Sb3Te5 in P-3m1 was studied in r²SCAN+rVV10, where its heat of formation equals -0.12 eV per atom.
Rh2Pd3Bi4 in I4/mmm was studied in r²SCAN+rVV10, where its heat of formation equals -0.13 eV per atom.